DFT results

* (112)[1-10] symmetric tilt grain boundary in C11b WSi2, 0 K tensile test normal to the GB at fixed cross section, bicrystal model with 42 sites, 4.5 Å smallest width and 14 Å GB spacing, plane waves up to 450 eV, elongation relative to the clean bicrystal, tension positive: RPBE normal stress at 0% elongation 0.2 GPa, normal stress at 3% elongation 10.4 GPa, normal stress at 6% elongation 17.5 GPa, normal stress at 9% elongation 21.5 GPa, normal stress at 10.5% elongation 22.7 GPa, normal stress at 11.25% elongation 23.1 GPa